DFT results

Task: estimate the PBEsol result for TaIrCo (P63/mmc).
Answer: DOS within ~0.2 eV of E_F 0.725 states/eV per atom

Q: What does LDA give for La3ZnIn2 (10-10) (P-3m1, #164) (t_film = 9.4 Å)?
A: The DOS within ~0.2 eV of E_F is 0.911 states/eV per atom.